DFT results

crystal & space group & system & theory & remark & result \\
\hline
(100)-oriented pyrite-type rhodium ditelluride surface & - & - & RPBE & - & DFT (RPBE) adsorption energy for O* 1.992 eV; RPBE-calculated adsorption energy E$_{ads}$ for OOH 3.98 eV; ΔE(*O) − ΔE(*OOH) (GGA-RPBE) -1.99 eV \\
(110)-oriented Heusler Co$_2$FeGe surface & - & - & RPBE & - & DFT (RPBE) adsorption energy for O* 0.03 eV; DFT (RPBE) adsorption energy for N* -0.18 eV; RPBE adsorption energy of N relative to that of O -0.215 eV \\
(0001)-oriented Hf$_4$CdC$_3$ surface & P6$_3$/mmc & - & RPBE & - & DFT (RPBE) adsorption energy for O* -3.238 eV \\
Ni$_{9}$NdCe$_{2}$(0001) slab & #166 & - & RPBE & - & DFT (RPBE) adsorption energy for O* -1.72 eV; DFT (RPBE) adsorption energy for C* 1.44 eV; RPBE adsorption energy of C relative to that of O 3.16 eV \\
(121)-oriented Fe$_4$Al surface & I4/m & - & RPBE & - & DFT (RPBE) adsorption energy for O* -0.70 eV; DFT (RPBE) adsorption energy for C* 1.71 eV; RPBE adsorption energy of C relative to that of O 2.414 eV \\
(201)-oriented Ti$_3$NbC$_4$ surface & Cmmm & - & RPBE & - & DFT (RPBE) adsorption energy for O* 0.39 eV \\
(001)-oriented ScPd$_5$Sn surface & P4/mmm & slab: large & RPBE & - & DFT (RPBE) adsorption energy for O* 1.28 eV; RPBE-calculated adsorption energy E$_{ads}$ for OH 0.20 eV; ΔE(*O) − ΔE(*OH) (GGA-RPBE) 1.07 eV \\
(111)-oriented TmPt$_2$Cu surface & P4/mmm & - & RPBE & - & DFT (RPBE) adsorption energy for O* 0.25 eV; RPBE-calculated adsorption energy E$_{ads}$ for CO -1.08 eV; ΔE(*O) − ΔE(*CO) (GGA-RPBE) 1.335 eV \\
Hf$_3$C$_2$ & Fddd & - & RPBE & - & DFT (RPBE) adsorption energy for O* -3.003 eV \\
(121)-oriented Fe$_4$Ga surface & I4/m & slab: large & RPBE & - & DFT (RPBE) adsorption energy for O* -0.692 eV \\
BeSnP2 & I-42d & (110) surface & RPBE & - & DFT (RPBE) adsorption energy for O* 0.06 eV; DFT (RPBE) adsorption energy for S* -0.33 eV; RPBE adsorption energy of O relative to that of S 0.388 eV \\
(0001)-oriented Ba$_2$MgCu$_2$ surface & R$\bar{3}$m & - & RPBE & - & DFT (RPBE) adsorption energy for O* -2.13 eV; RPBE-calculated adsorption energy E$_{ads}$ for CO -0.67 eV; ΔE(*O) − ΔE(*CO) (GGA-RPBE) -1.46 eV \\
Er2Rh3Ge & R-3m & (01-12) surface & RPBE & - & DFT (RPBE) adsorption energy for O* -1.32 eV; DFT (RPBE) adsorption energy for N* -0.56 eV; RPBE adsorption energy of N relative to that of O 0.763 eV \\
(201)-oriented CuPdO$_2$ surface & P4$_2$/mmc & - & RPBE & - & DFT (RPBE) adsorption energy for O* 2.37 eV; DFT (RPBE) adsorption energy for Cl* -0.55 eV; RPBE adsorption energy of O relative to that of Cl 2.92 eV \\
(510)-oriented Fe$_7$Ga$_3$ surface & C2/m & - & RPBE & relaxed again to a b axis 9% longer than its try's & DFT (RPBE) adsorption energy for O* -0.23 eV; DFT (RPBE) adsorption energy for C* 2.10 eV; RPBE adsorption energy of C relative to that of O 2.33 eV \\
Y4HfN5 & I4 & - & RPBE & - & DFT (RPBE) adsorption energy for O* -0.376 eV \\
(103)-oriented BaMg$_2$In$_2$ surface & I4/mmm & - & RPBE & - & DFT (RPBE) adsorption energy for O* -0.83 eV \\
(010)-oriented ZrTa$_5$C$_5$ surface & C2/m & - & RPBE & - & DFT (RPBE) adsorption energy for O* -1.083 eV \\
B2 FeCo & Pm-3m & (110) surface & RPBE & - & DFT (RPBE) adsorption energy for O* -0.427 eV \\
(0001)-oriented ScNi$_5$ surface & P6/mmm & slab: large & RPBE & - & DFT (RPBE) adsorption energy for O* -0.847 eV \\
(130)-oriented BaYCuS$_3$ surface & Cmcm & - & RPBE & - & DFT (RPBE) adsorption energy for O* 1.55 eV; RPBE-calculated adsorption energy E$_{ads}$ for CO -0.43 eV; ΔE(*O) − ΔE(*CO) (GGA-RPBE) 1.98 eV \\
(112)-oriented FePd$_6$Au surface & P4/mmm & - & RPBE & - & DFT (RPBE) adsorption energy for O* 0.83 eV; RPBE-calculated adsorption energy E$_{ads}$ for CO -1.47 eV; ΔE(*O) − ΔE(*CO) (GGA-RPBE) 2.303 eV \\
SrIr2O6 & P-31m & (10-11) surface, slab: large & RPBE & - & DFT (RPBE) adsorption energy for O* 1.54 eV \\
(0001)-oriented BaPd$_6$Ga$_4$ surface & P$\bar{6}$m2 & slab: large & RPBE & - & DFT (RPBE) adsorption energy for O* -0.48 eV \\
(110)-oriented Ti$_2$CoNi surface & P4/mmm & - & RPBE & - & DFT (RPBE) adsorption energy for O* -2.38 eV; RPBE-calculated adsorption energy E$_{ads}$ for CO -1.81 eV; ΔE(*O) − ΔE(*CO) (GGA-RPBE) -0.57 eV \\
(001)-oriented La$_2$Cu$_7$Ga$_3$ surface & P2/m & - & RPBE & - & DFT (RPBE) adsorption energy for O* -1.88 eV \\
TiNb5C6 & C2/m & - & RPBE & - & DFT (RPBE) adsorption energy for O* 0.02 eV \\
(013)-oriented Pt$_3$SnBi$_5$ surface & P2/m & - & RPBE & - & DFT (RPBE) adsorption energy for O* 1.05 eV; RPBE-calculated adsorption energy E$_{ads}$ for CO -0.82 eV; ΔE(*O) − ΔE(*CO) (GGA-RPBE) 1.87 eV \\
Sr2Cd3 & Cmcm & (010) surface & RPBE & relaxed again to a volume 8% larger than its try's & DFT (RPBE) adsorption energy for O* -1.31 eV \\
(100)-oriented LiCuGa$_2$Te$_4$ surface & I$\bar{4}$ & - & RPBE & - & DFT (RPBE) adsorption energy for O* 1.28 eV; RPBE-calculated adsorption energy E$_{ads}$ for CO -0.46 eV; ΔE(*O) − ΔE(*CO) (GGA-RPBE) 1.74 eV \\
(10$\bar{1}$0)-oriented WC-type niobium(III) nitride surface & - & - & RPBE & - & DFT (RPBE) adsorption energy for O* -1.645 eV \\
Y3Cu4Ge4 & Immm & (121) surface & RPBE & - & DFT (RPBE) adsorption energy for O* -1.12 eV; RPBE-calculated adsorption energy E$_{ads}$ for CO -0.62 eV; ΔE(*O) − ΔE(*CO) (GGA-RPBE) -0.50 eV \\